Calculated properties

DFT-HSE06 run on AlB3As4 (R3m), +2% uniaxial strain parallel to [1-100] finished: a = 3.561 angstrom, cell parameter along the c axis = 35.18 angstrom, ρ_calc = 4.684 g/cm³, average nearest-neighbor distance = 2.109 angstrom, distance from arsenic to the closest atom in its first coordination shell = 2.069 angstrom, largest As–ligand distance in the first coordination shell = 2.314 angstrom
DFT-PBEsol run on V3Mn5Co3Zn (P3m1) finished: DOS within ~0.4 eV of EF = 1.244 states/eV per atom, spin polarization near the Fermi level = -2.05 %, largest local magnetic moment (spin contribution) = 0.589 Bohr magnetons
DFT-r2SCAN run on TlAlPAs (Pmm2) finished: calculated Eg = 0.38 eV
DFT-PBEsol run on HfTiAg (I4mm) finished: formation enthalpy = -0.09 eV/atom